Simulation summary

* Sn-substituted Pca2₁ HfO₂, 18.8% of cation sites, fully relaxed, single Hf₂₆Sn₆O₆₄ SQS: hybrid DFT (HSE06) (remark: not checked against measurements; uncertain, as one strain is very soft) VRH bulk modulus 94 GPa, isotropic aggregate shear modulus, (GV + GR)/2 84 GPa
* Er-doped polar orthorhombic HfO₂ (Pca2₁) with Er on 6.25% of cation sites and charge-compensating vacancies on 1.56% of O sites, fully relaxed, single Hf₃₀Er₂O₆₃ SQS: hybrid DFT (HSE06) (remark: not checked against measurements) VRH bulk modulus 213 GPa, isotropic aggregate shear modulus, (GV + GR)/2 109 GPa
* polar o-phase (Pca21) Hf₀.₇₅Zr₀.₂₅O₂ containing uncompensated O vacancies at a site concentration of 1.56%, fully relaxed, single Hf₂₄Zr₈O₆₃ SQS: r2SCAN+rVV10 (remark: not checked against measurements) VRH bulk modulus 220 GPa, isotropic aggregate shear modulus, (GV + GR)/2 116 GPa
* monoclinic (P21/c) Hf₀.₅Zr₀.₅O₂ with Al on 12.5% and Ti on 6.25% of cation sites and compensating vacancies on 3.12% of O sites, fully relaxed, single Hf₁₃Zr₁₃Al₄Ti₂O₆₂ SQS: r2SCAN+rVV10 (remark: not checked against measurements) VRH bulk modulus 201 GPa, isotropic aggregate shear modulus, (GV + GR)/2 89 GPa
* charge-compensated W-doped polar orthorhombic Hf₀.₅Zr₀.₅O₂ (Pca2_1) with W on 12.5% and vacancies on 6.25% of the cation sites, fully relaxed, single Zr₁₄Hf₁₂W₄O₆₄ SQS: DFT (r2SCAN) (remark: not checked against measurements; the polar phase is strongly distorted; uncertain, as one strain is very soft) VRH bulk modulus 133 GPa, isotropic aggregate shear modulus, (GV + GR)/2 60 GPa
* polar orthorhombic (Pca21) HfO2 with N on 9.38% of the anion sites and compensating vacancies on 4.69% of the O sites, stress-free, Hf32O55N6 cell: DFT (r2SCAN) (remark: not checked against measurements) VRH bulk modulus 222 GPa, isotropic aggregate shear modulus, (GV + GR)/2 101 GPa
* Dy-doped polar orthorhombic Hf₀.₅Zr₀.₅O₂ (Pca2₁) with Dy on 12.5% of cation sites and charge-compensating vacancies on 3.12% of O sites, fully relaxed, single Hf₁₄Zr₁₄Dy₄O₆₂ SQS: hybrid DFT (HSE06) (remark: not checked against measurements) VRH bulk modulus 198 GPa, isotropic aggregate shear modulus, (GV + GR)/2 89 GPa
* HfO₂ with the monoclinic P21/c structure, Mg acceptors on 9.38% of the cation sublattice, O-site vacancies (4.69%) providing charge compensation, fully relaxed, single Hf₂₉Mg₃O₆₁ SQS: r2SCAN+rVV10 (remark: not checked against measurements) VRH bulk modulus 201 GPa, isotropic aggregate shear modulus, (GV + GR)/2 93 GPa
* t-phase HfO₂ (P42/nmc) with 12.5% Al (cation-site basis) and 3.12% compensating O vacancies (O-site basis), fully relaxed, single Hf₂₈Al₄O₆₂ SQS: r2SCAN+rVV10 (remark: not checked against measurements; the tetragonal cell is distorted, and is tetragonal only on average) VRH bulk modulus 197 GPa, isotropic aggregate shear modulus, (GV + GR)/2 79 GPa
* polar orthorhombic (Pca21) Hf0.25Zr0.75O2 with Gd on 12.5% of the cation sites and compensating vacancies on 3.12% of the O sites, stress-free, one quasi-random Zr21Hf7Gd4O62 cell: DFT (PBEsol) (remark: not checked against measurements; the polar phase is strongly distorted; a more distorted form of the stress-free polar phase is lower; uncertain, as one strain is very soft) VRH bulk modulus 185 GPa, isotropic aggregate shear modulus, (GV + GR)/2 70 GPa
* tetragonal HfO₂ (P42/nmc) in which yttrium takes 12.5% of the metal sites by successively filling neighboring metal planes normal to the polar phase's c axis and is compensated by vacancies at 3.12% of the oxygen positions, σ = 0, Hf₂₈Y₄O₆₂ supercell: r2SCAN+rVV10 (remark: not checked against measurements; the tetragonal cell is distorted, and is tetragonal only on average) VRH bulk modulus 212 GPa, isotropic aggregate shear modulus, (GV + GR)/2 82 GPa
* polar o-phase ZrO₂ (Pca2_1) doped with Sc on 6.25% of cation sites, with 1.56% of the O sites vacant for charge compensation and a further 1.56% vacant uncompensated, fully relaxed, single Zr₃₀Sc₂O₆₂ SQS: DFT (r2SCAN) (remark: not checked against measurements) VRH bulk modulus 201 GPa, isotropic aggregate shear modulus, (GV + GR)/2 98 GPa